Computed values

Compound & Case & Functional & Remark & Result \\
\hline
bilayer of WSiGeN4 (N-Si-N-W-N-Ge-N from the bottom) in AbBcBbA CaAbAaC stacking & sites lettered from the bottom, anions in capitals & rev-vdW-DF2 & not checked against measurements & energy relative to AbBcBbA BcCaCcB stacking -5.69 meV per unit cell; distance from the top atomic plane of the lower layer to the bottom atomic plane of the upper layer 2.922 angstrom; out-of-plane potential difference (top minus bottom, in vacuum) -1151.8 mV; rigid-layer shear mode frequency 15.3 cm⁻¹; wavenumber of the rigid-layer breathing mode 25.2 cm⁻¹ \\
a bilayer of WSiGeN4 (N-Si-N-W-N-Ge-N from the bottom) on WSi2N4 midway between AbBcBbA BcCaCcB and AbBcBbA CaAbAaC stacking & sites lettered from the bottom, anions in capitals, strained to a common lattice & rev-vdW-DF2 & not checked against measurements & energy relative to AbBcBbA BcCaCcB stacking 12.42 meV per unit cell; distance from the top atomic plane of the lower layer to the bottom atomic plane of the upper layer 3.085 angstrom; out-of-plane potential difference (top minus bottom, in vacuum) -545.0 mV \\